DFT results

compound & symmetry & theory & density of states at the Fermi level with spin-orbit coupling [per eV per atom] \\
\hline
Sr2Pt2Sn3 & C2/m & r2SCAN & 0.46 \\
HfZrTiNiPd$_{3}$As$_{4}$ & Pm, monoclinic & r2SCAN & 0.10 \\